We ran GGA-PBEsol on a V_W (q = 0) center in WGeSi (Cmcm, #63) (36-atom cell, μi = μi(pure element)) and found that its formation energy is 2.17 eV. We ran r²SCAN on a neutral Nb vacancy in Nb2CP (P63/mmc) (32-atom cell, from the pure elements) and found that its formation energy is 3.65 eV. We ran MACE-MPA-0+D3(BJ) (machine-learned potential) on a V_Te (q = 0) center (site 4 of 9) in InBi4SbTe9 (P1, #1) (30-atom cell, μi = μi(pure element)) and found that its formation energy is 1.45 eV. When a neutral In-on-K antisite in KInBr2 (P-3m1) (36-atom cell, from the pure elements) is calculated with PET-OMat-S (machine-learned potential), the formation energy is 2.11 eV. When a neutral Te vacancy (3-fold site) in Sb2SeTe2 (R3m) (35-atom cell, from the pure elements) is calculated with PBE+D3(BJ), the formation energy is 1.60 eV. When a V_Ca (q = 0) center in MgCu2-type Al2Ca (Ca-rich environment, 24 atoms per supercell) is calculated with LAK (remark: doubtful: it includes the strain energy of another functional's geometry), the formation energy is 2.26 eV. When a Ti_Mo (q = 0) center in Mo2TiHfSi4 (C2/m, #12) (32-atom cell, μi = μi(pure element)) is calculated with r²SCAN, the formation energy is -0.32 eV. When a Li_i (q = 0) center in GaIn3N4 (R3m, #160) (32-atom cell, μi = μi(pure element)) is calculated with PBEsol+D3 (remark: doubtful: it includes the strain energy of another functional's geometry), the formation energy is -0.24 eV. When a neutral N interstitial in bcc Fe (Im-3m) (32-atom cell, from the pure elements) is calculated with PET-OMat-S (machine-learned potential), the formation energy is 0.15 eV. We ran PET-OMAD-S (machine-learned potential) on a C_i (q = 0) center in Ir2RuWO8 (Cmmm, #65) (24-atom cell, μi = μi(pure element)) and found that its formation energy is 3.12 eV. We ran PET-MAD-S 1.6 (machine-learned potential) on a neutral B interstitial in fluorite-type CoSi2 (Fm-3m) (48-atom cell, from the pure elements) and found that its formation energy is 1.52 eV. We ran GGA-PBE on a Mg_Zn (q = 0) center in ZnMg2O3 (P-3m1, #164) (24-atom cell, μi = μi(pure element)) and found that its formation energy is -2.84 eV. We ran MACE-MPA-0 (machine-learned potential) on a neutral Se-on-S antisite in Cd2SSe (R-3m) (28-atom cell, from the pure elements) and found that its formation energy is 0.02 eV. We ran LAK on a V_Cd (q = 0) center in zinc-blende CdO (O-rich environment, 32 atoms per supercell) (remark: doubtful: it includes the strain energy of another functional's geometry) and found that its formation energy is 3.25 eV. We ran r²SCAN on a H_i (q = 0) center in ScLuSi2O7 (C2, #5) (33-atom cell, μi = μi(pure element)) and found that its formation energy is 3.08 eV. We ran MACE-MPA-0 (machine-learned potential) on a V_Ta (q = 0) center in TaAlBa2O6 (P4/mmm, #123) (40-atom cell, μi = μi(pure element)) and found that its formation energy is 13.74 eV.